Within PBEsol+D3(BJ), BaSnN2 (I-42d) is found to have a theoretical band gap of 1.48 eV.